Calculated properties

Ta3V3Nb [R-3]; v2-sregTM; DOS within ~0.4 eV of EF 1.546 states/eV per atom
Mg12PdIn3 [P4/mmm]; PET-OMat-S (machine-learned potential); elastic modulus C44 22.51 GPa; ν (Hill average) 0.320
La6RhCo2(11-20) surface [P-31m], t_film = 7.0 Å; PBEsol; DOS within ~0.2 eV of EF 1.310 states/eV per atom
ZrTiSe3Te [Pm], neutral Te antisite on the Se site (site 4 of 6), 24-atom supercell; r2SCAN+D3(BJ); DOS within ~0.4 eV of EF 0.289 states/eV per atom
Cs2TlSb [P2_1/m]; rSCAN; calculated Eg 0.57 eV
RbKCl2 [Fm-3m]; PBEsol; B0 22 GPa [measured: K0.5Rb0.5Cl (alloy, rock salt, Fm-3m): bulk modulus 16.9 GPa (300 K, adiabatic, from single-crystal constants, resonance)]
Zr3Se2 [I4/mmm], C substituting for Se, 3.85% C; HISS; DOS within ~0.4 eV of EF 0.295 states/eV per atom
NbVCo2(110) surface [P4/mmm], t_film = 5.9 Å; PBEsol; calculated Eg 0.00 eV
Cd4Zn3S6Se [R3m], neutral Cd-site vacancy (site 2 of 4), 42-atom supercell; r2SCAN; mean outward displacement of first-shell atoms from the defect site -0.186 Å; max. displacement of host atoms 0.193 Å
W3FeB3 [Cmcm], vanadium substituting for W (15-fold site), 1 of 18 replaced; vdW-DF2; DOS within ~0.4 eV of EF 0.529 states/eV per atom
CuSn2Sb3 [Cc], Ge substituting for Sn (site 2 of 2), 1 of 12 replaced; r2SCAN+SOC; DOS within ~0.4 eV of EF 0.127 states/eV per atom
RbRuF6(11-20) surface [R-3m], t_film = 3.9 Å; PBEsol; IP 7.49 eV
Sr3MgV2O9 [P-3m1], Si substituting for vanadium, 1 of 6 replaced; r2SCAN+rVV10 (remark: doubtful: it includes the strain energy of another functional's geometry); ΔE_sub 1.42 eV
InGa2AlP4 [P-42m]; PBEsol; calculated Eg 1.37 eV
WMo4Se10 [Cm]; r2SCAN+D3(BJ) (remark: doubtful); electron band mass 0.62 m_0
corundum-type In2S3, Cu substituting for In, 1 of 12 replaced; LDA (remark: doubtful: it includes the strain energy of another functional's geometry); ΔE_sub 2.50 eV